Ba2Ag5Au12 (R-3m, rhombohedral) by DFT (r2SCAN) -> DOS at E_F with SOC 0.24 per eV per atom
NiIr5 (Amm2) by DFT (r2SCAN) -> DOS at E_F with SOC 1.06 per eV per atom, cohesive energy with SOC 6.02 eV per atom
MgTiPt4Zn2 (P4/mmm, tetragonal) by DFT (r2SCAN) -> DOS at E_F with SOC 0.34 per eV per atom, cohesive energy with SOC 4.52 eV per atom
Hf2Co (I4/mcm) by DFT (r2SCAN) -> DOS at E_F with SOC 0.69 per eV per atom, cohesive energy with SOC 5.78 eV per atom
AlSnPo (R-3m, rhombohedral) by r²SCAN+rVV10 -> DOS at E_F with SOC 0.00 per eV per atom
Ba3Au4Al4 (Cmcm, orthorhombic) by DFT (r2SCAN) -> DOS at E_F with SOC 0.43 per eV per atom
Ru4Rh4Pt (I4/mmm, tetragonal) by DFT (r2SCAN) -> DOS at E_F with SOC 0.93 per eV per atom, cohesive energy with SOC 5.63 eV per atom
Ta4In (C2/m, monoclinic) by DFT (r2SCAN) -> DOS at E_F with SOC 0.91 per eV per atom